Simulation summary

[rev-vdW-DF2] Hf(HF)(NH)F3 adsorbed on Hf/N-terminated HfN(100): nearest surface N distance from adsorbate Hf = 2.08 angstrom, nearest-neighbor distance from adsorbate Hf to surface Hf = 3.07 angstrom, nearest surface Hf distance from adsorbate F = 2.21 angstrom, nearest surface Hf distance from adsorbate N = 2.20 angstrom, longest Hf-F bond length in the adsorbate = 2.37 angstrom, intra-adsorbate F–H bond length = 1.00 angstrom